SnSeO5 (C2/c), at 6 GPa
functional: BEEF-vdW
threshold energy for strong absorption (10 per micrometer): 3.754 eV
reflectance R at λ = 589 nm: 11.88 %
index of refraction n for 589 nm light: 2.052
extinction coefficient k at 589 nm: 0.000
index of refraction n for 193 nm light: 2.036
extinction coefficient k at 193 nm: 0.662

C18H10Cl2O2Se2 (#2)
functional: DFT-LDA
calculated bandgap: 1.09 eV